[scalar-relativistic r²SCAN] free pair of neutral bromine and osmium atoms, lowest state found, E_int/Vnn, with Vnn the nuclear repulsion energy (remark: not checked against measurements): screening function χ at an internuclear separation of 0.8 Å = 0.0115, screening function χ at an internuclear separation of 0.9 Å = 0.00799, screening function χ at an internuclear separation of 1 Å = 0.00554
[scalar-relativistic r²SCAN] an isolated pair of neutral C and W atoms, lowest electronic state found, the interaction energy over the bare nuclei's repulsion (remark: not checked against measurements): screening function χ at an internuclear separation of 0.5 Å = 0.0527, screening function χ at an internuclear separation of 0.6 Å = 0.0352, screening function χ at an internuclear separation of 0.7 Å = 0.0234
[scalar-relativistic r²SCAN] free pair of neutral potassium and osmium atoms, lowest state found, E_int/Vnn, with Vnn the nuclear repulsion energy (remark: not checked against measurements; lacks spin-orbit coupling, which matters here): screening function χ at an internuclear separation of 1 Å = 0.00675, screening function χ at an internuclear separation of 1.1 Å = 0.00469, screening function χ at an internuclear separation of 1.2 Å = 0.00328, screening function χ at an internuclear separation of 1.3 Å = 0.00229, screening function χ at an internuclear separation of 1.4 Å = 0.00158, screening function χ at an internuclear separation of 1.5 Å = 0.00105
[scalar-relativistic r²SCAN] free pair of neutral lithium and niobium atoms, lowest state found, E_int/Vnn, with Vnn the nuclear repulsion energy (remark: not checked against measurements): screening function χ at an internuclear separation of 0.35 Å = 0.154, screening function χ at an internuclear separation of 0.4 Å = 0.126, screening function χ at an internuclear separation of 0.45 Å = 0.103, screening function χ at an internuclear separation of 0.5 Å = 0.0851, screening function χ at an internuclear separation of 0.6 Å = 0.0590, screening function χ at an internuclear separation of 0.7 Å = 0.0422
[scalar-relativistic r²SCAN] free pair of neutral hydrogen and calcium atoms, lowest state found, E_int/Vnn, with Vnn the nuclear repulsion energy (remark: not checked against measurements): screening function χ at an internuclear separation of 1.2 Å = 0.00975, screening function χ at an internuclear separation of 1.3 Å = 0.00378, screening function χ at an internuclear separation of 1.4 Å = -0.00124, screening function χ at an internuclear separation of 1.5 Å = -0.00537
[scalar-relativistic r²SCAN] an isolated pair of neutral Zn and Xe atoms, lowest electronic state found, the interaction energy over the bare nuclei's repulsion (remark: not checked against measurements): screening function χ at an internuclear separation of 0.7 Å = 0.0230, screening function χ at an internuclear separation of 0.8 Å = 0.0160, screening function χ at an internuclear separation of 0.9 Å = 0.0110, screening function χ at an internuclear separation of 1 Å = 0.00760, screening function χ at an internuclear separation of 1.1 Å = 0.00537, screening function χ at an internuclear separation of 1.2 Å = 0.00387
[scalar-relativistic r²SCAN] free pair of neutral sodium and vanadium atoms, lowest state found, E_int/Vnn, with Vnn the nuclear repulsion energy (remark: not checked against measurements; r2SCAN's free V atom has a configuration that isn't the lowest in CCSD(T)): screening function χ at an internuclear separation of 2.2 Å = 0.000124, screening function χ at an internuclear separation of 2.4 Å = -0.000169, screening function χ at an internuclear separation of 2.6 Å = -0.000364
[scalar-relativistic r²SCAN] free pair of neutral ruthenium and platinum atoms, lowest state found, E_int/Vnn, with Vnn the nuclear repulsion energy (remark: not checked against measurements; lacks spin-orbit coupling, which matters here): screening function χ at an internuclear separation of 1.8 Å = 3.22e-05, screening function χ at an internuclear separation of 2 Å = -0.000113, screening function χ at an internuclear separation of 2.2 Å = -0.000168
[scalar-relativistic r²SCAN] free pair of neutral rubidium and strontium atoms, lowest state found, E_int/Vnn, with Vnn the nuclear repulsion energy (remark: not checked against measurements): screening function χ at an internuclear separation of 3.5 Å = 5.05e-05, screening function χ at an internuclear separation of 3.75 Å = 6.86e-06, screening function χ at an internuclear separation of 4 Å = -2.32e-05
[scalar-relativistic r²SCAN] free pair of neutral fluorine and zirconium atoms, lowest state found, E_int/Vnn, with Vnn the nuclear repulsion energy (remark: not checked against measurements; r2SCAN's free Zr atom has a configuration that isn't the lowest in CCSD(T)): screening function χ at an internuclear separation of 0.8 Å = 0.0209, screening function χ at an internuclear separation of 0.9 Å = 0.0136, screening function χ at an internuclear separation of 1 Å = 0.00880, screening function χ at an internuclear separation of 1.1 Å = 0.00553, screening function χ at an internuclear separation of 1.2 Å = 0.00318, screening function χ at an internuclear separation of 1.3 Å = 0.00142
[scalar-relativistic r²SCAN] free pair of neutral bromine and krypton atoms, lowest state found, E_int/Vnn, with Vnn the nuclear repulsion energy (remark: not checked against measurements): screening function χ at an internuclear separation of 2.2 Å = 0.000254, screening function χ at an internuclear separation of 2.4 Å = 0.000117, screening function χ at an internuclear separation of 2.6 Å = 4.55e-05, screening function χ at an internuclear separation of 2.8 Å = 1.12e-05, screening function χ at an internuclear separation of 3 Å = -3.66e-06
[scalar-relativistic r²SCAN] free pair of neutral rhodium and mercury atoms, lowest state found, E_int/Vnn, with Vnn the nuclear repulsion energy (remark: not checked against measurements): screening function χ at an internuclear separation of 0.4 Å = 0.0623, screening function χ at an internuclear separation of 0.45 Å = 0.0488, screening function χ at an internuclear separation of 0.5 Å = 0.0388, screening function χ at an internuclear separation of 0.6 Å = 0.0257, screening function χ at an internuclear separation of 0.7 Å = 0.0173, screening function χ at an internuclear separation of 0.8 Å = 0.0116
[scalar-relativistic r²SCAN] free pair of neutral oxygen and argon atoms, lowest state found, E_int/Vnn, with Vnn the nuclear repulsion energy (remark: not checked against measurements): screening function χ at an internuclear separation of 2.4 Å = 0.000146, screening function χ at an internuclear separation of 2.6 Å = 4.17e-05, screening function χ at an internuclear separation of 2.8 Å = -3.18e-06
[scalar-relativistic r²SCAN] isolated Ge⁰–Ge⁰ atom pair, lowest state found, E_int/Vnn, with Vnn the nuclear repulsion energy (remark: not checked against measurements): screening function χ at an internuclear separation of 0.25 Å = 0.176, screening function χ at an internuclear separation of 0.3 Å = 0.139, screening function χ at an internuclear separation of 0.35 Å = 0.107, screening function χ at an internuclear separation of 0.4 Å = 0.0841, screening function χ at an internuclear separation of 0.45 Å = 0.0678, screening function χ at an internuclear separation of 0.5 Å = 0.0550
[scalar-relativistic r²SCAN] free pair of neutral vanadium and yttrium atoms, lowest state found, E_int/Vnn, with Vnn the nuclear repulsion energy (remark: not checked against measurements): screening function χ at an internuclear separation of 0.25 Å = 0.181, screening function χ at an internuclear separation of 0.3 Å = 0.144, screening function χ at an internuclear separation of 0.35 Å = 0.114, screening function χ at an internuclear separation of 0.4 Å = 0.0896, screening function χ at an internuclear separation of 0.45 Å = 0.0720, screening function χ at an internuclear separation of 0.5 Å = 0.0588
[scalar-relativistic r²SCAN] free pair of neutral cobalt and iridium atoms, lowest state found, E_int/Vnn, with Vnn the nuclear repulsion energy (remark: not checked against measurements): screening function χ at an internuclear separation of 0.8 Å = 0.0109, screening function χ at an internuclear separation of 0.9 Å = 0.00710